amorphous InGaZnO4 (cooled at 270 K/ps), O atom (bonded to 1 Ga and 3 Zn; 2.69 Å from the defect) at interstitial H (charge +1; as a hydroxyl; nearest metals Ga at 2.3 Å, Zn at 2.5 Å, Zn at 2.7 Å, In at 2.8 Å and In at 3.5 Å) by r2SCAN meta-GGA (remark: such values missed their lab check; a learned potential made the glass; includes a lasting rearrangement of the glass) -> ¹⁷O quadrupolar coupling constant C_Q -2.31 MHz, asymmetry η_Q of the quadrupole coupling tensor 0.85